Calculated properties

[PET-OMat-S (machine-learned potential)] Hf2ZrS2Se4, neutral point defect V_Hf in a sheet, 27-atom host supercell, chemical potentials taken from the elemental phases (remark: doubtful: the cell, or its vacuum, may be too small for this result): formation enthalpy = 6.96 eV
[r²SCAN+D3(BJ)] Sb4ScBi3Se6Te6 (Pm): ρ = 6.561 g/cm^3, mean nearest-neighbour distance = 2.896 angstrom, a-axis length = 7.287 angstrom, unit-cell parameter b = 4.165 angstrom, c = 20.13 angstrom, β (conventional cell) = 96.66 degrees
[DFT-PBEsol] KLiMgO2 (C2/m), neutral point defect V_Mg, 30-atom host supercell, chemical potentials taken from the elemental phases: formation enthalpy = 7.18 eV
[hybrid DFT (HSE06)] Pt8Sn (I4/mmm), (001) surface, 5.9 Å film: density of states N(E) averaged over approximately EF ± 0.2 eV = 0.599 states/eV per atom
[DFT-PBEsol] (001)-oriented YPdGa surface (Pnma), 7.5 Å thick layer: γ_surf = 1.62 J m⁻²
[HISS] MgHf4In5 (P4/mmm): calculated E_gap = 0.00 eV
[r²SCAN+rVV10] Ga4TeSe3 (P21/m), neutral Se-on-Ga antisite (site 1 of 4), 32-atom cell, from the pure elements (remark: doubtful: it includes the strain energy of another functional's geometry): formation enthalpy = 2.42 eV
[DFT (r2SCAN)] WCr, (001) film, around 13 Å thick, {110} surface in the parent cubic setting: electron work function = 4.89 eV
[DFT-PBEsol] RhTeBr, sheet: a-axis length = 3.771 angstrom, unit-cell parameter b = 5.206 angstrom, thickness between the outermost atoms = 4.915 angstrom
[DFT (r2SCAN)] Mo4GaS8 (F-43m) (remark: doubtful: the cells may differ in a second way, such as a distortion that only some of them made, so their differences needn't come from the stated change): density of states N(E) averaged over approximately EF ± 0.4 eV = 0.439 states/eV per atom
[DFT (r2SCAN)] PbCO2Cl (C2/m), (110) surface, 16.6 Å film: E_vac − E_CBM = 3.31 eV
[SOGGA] CaPdGe2 (Cmcm) (remark: doubtful: it includes the strain energy of another functional's geometry): E_form = -0.67 eV/atom
[DFT (LDA)] (110)-oriented ScTiIrNi surface (F-43m), 6.6 Å thick layer (remark: doubtful: it includes the strain energy of another functional's geometry): γ_surf = 2.03 J m⁻²
[DFT-PBEsol] RuCo5Al6 (C2/m), point defect Ir_Co (site 1 of 3), 1-in-15 replacement: density of states N(E) averaged over approximately EF ± 0.4 eV = 0.349 states/eV per atom
[hybrid DFT (HSE06)] Ni5Cu3In4 (P3m1), point defect Cd_In (next to 3 Cu, 3 In and 8 Ni), 1-in-12 replacement: density of states N(E) averaged over approximately EF ± 0.4 eV = 0.359 states/eV per atom
[hybrid DFT (HSE06)] MgAu8Ga2 (P-1), neutral point defect Ga_Au (site 4 of 4), supercell of 33 atoms: density of states N(E) averaged over approximately EF ± 0.4 eV = 0.219 states/eV per atom